Simulation summary

* bare RuAl (110) substrate, surface Ru atom (bonded to 6 Al and 4 Ru, and to 2 C of the adsorbate; 0.2 Å above the adsorbate-free surface's top heavy atom; one of 2 alike) beside intact adsorbed CpH, coverage 1.00 per nm²: PBEsol ΔSCF on r²SCAN+rVV10 geometries (remark: its lab check passed, but had no case like this; its calibration, in a metal, may not carry over) Ru 3d5/2 binding energy (referenced to the Fermi level, calibrated to one measured line) 278.96 eV
* adsorbate-free Ru (0001) facet, surface Ru atom (bonded to 9 Ru, and to Ni of the adsorbate; level with the adsorbate-free surface's top heavy atom) beside the adsorbed product of the step Ni(CO)4 → Ni(CO)3* + CO*, coverage 0.99 per nm²: RPBE ΔSCF on r²SCAN+rVV10 geometries (remark: its lab check passed, but had no case like this; the product may have lower forms) Ru 3d5/2 binding energy (referenced to the Fermi level, calibrated to one measured line) 279.77 eV, ruthenium 3d5/2 core-electron binding energy shift (ΔCEBE) from the same level in the substrate -0.23 eV